{"compound": "Sc-doped polar orthorhombic Hf0.5Zr0.5O2 (Pca2₁) with Sc on 6.25% of cation sites and charge-compensating vacancies on 1.56% of O sites", "system": "on a (001) polar-phase template at -3% epitaxial strain, in its own energetically favored orientation, one Hf15Zr15Sc2O63 quasirandom configuration", "method": "r2SCAN+rVV10", "effective coordination number (ECN) of Sc": 6.2, "average bond length l_av of Sc [Å]": 2.127, "effective coordination number (ECN) of Hf": 6.7, "average bond length l_av of Hf [Å]": 2.120, "effective coordination number (ECN) of Zr": 6.7, "average bond length l_av of Zr [Å]": 2.132}